Computed values

| Compound | Case | Functional | Remark | a$_{iso}$(⁷³Ge) [MHz] | ⁷³Ge anisotropic hf coupling A$_{aniso}$ (A∥ = A$_{iso}$ + 2A_aniso) [MHz] |
|---|---|---|---|---|---|
| Ge | O interstitial defect next to substitutional S, at the measured lattice, charge +1, spin 1/2, about C1 symmetry, nucleus: Ge with 3 Ge at 2.43 to 2.45 Å, with the most spin | DD-PBE0 on HSE06 geometries | the isotropic part lacks core polarization | -132 | -16.1 |